With r²SCAN, we obtain for a Zn atom (bonded to 4 O at 1.87 to 2.04 Å) in non-crystalline InGaZnO4 formed by cooling at 3 kelvin per picosecond (defect-free, quenched sample 5) (remark: such values missed their lab check; a learned potential made the glass) an electric quadrupole interaction constant C_Q(⁶⁷Zn) of -21.4 MHz and an EFG tensor asymmetry of 0.64.